Simulation summary

With r²SCAN+rVV10, we obtain for the reaction Al-O-H* + Sn(NMe2)4 → Al-O-Sn(NMe2)3* + HNMe2 (next cycle's ligand exchange; following O-H* + AlMe3 → O-AlMe2* + CH4 and then O-AlMe2* + H2O → O-AlMe(OH)* + CH4 and then O-AlMe(OH)* + H2O → O-Al(OH)2* + CH4; the grafted Al is bonded to one O and one OH of the surface) on SiO2(101) (α-cristobalite, 4.9 single silanols/nm²) (calculated in a cell of 1.63 square nanometers) (remark: the starting surface has a lower form; charges from the smooth valence density) an AIM charge of the reacting O atom in the transition structure of -1.43 e, an AIM charge of the reacting H atom in the transition structure of 0.56 e, an AIM charge of the reacting Sn atom in the transition structure of 2.12 e and an AIM charge of the reacting N atom in the transition structure of -1.26 e.